DFT results

Q: What does PET-MAD-S 1.6+D3(BJ) (machine-learned potential) give for monoclinic Ga2 La2 S1 Se1 Te2 (space group #6)?
A: The S-wave velocity of the polycrystalline material is 2.077 km s⁻¹ and the Debye temperature from elastic constants is 230.0 K.

Task: estimate the CAM-B3LYP result for a bromine substitutional on polonium in monoclinic Mg1 O6 Po1 Sr2 (space group #12) (1 in 4) (remark: doubtful: the cell isn't fully relaxed).
Answer: calculated largest spacing between adjacent energy levels near the Fermi level 3.550 eV, calculated energy gap between occupied and unoccupied states 3.550 eV, M_tot per cell 1 Bohr magnetons and maximum local spin moment 0.143 Bohr magnetons